DFT results

a collision-limit estimate on ωB97M-V//PBE0-D3(BJ) gives the gas-phase reaction V(NtBu)(NH2)3 → V(NtBu)(NH2)2 + NH2 (remark: not checked against measurements; unsure, as CCSD(T) disagrees) a log10 of an upper bound on the high-pressure rate constant in s⁻¹ (200 °C) of -13.2, a log10 of an upper bound on the high-pressure rate constant in s⁻¹ (300 °C) of -7.6 and a log10 of an upper bound on the high-pressure rate constant in s⁻¹ (400 °C) of -3.7.